DFT results

Q: What does r2SCAN give for Ge4Si4Ta2TiW (space group C222)?
A: The average distance from W to its 14 nearest neighbors is 2.908 Å.